ZnMnSe2 in R-3m | DFT-LDA (remark: not the ground state) | formation energy -0.35 eV per atom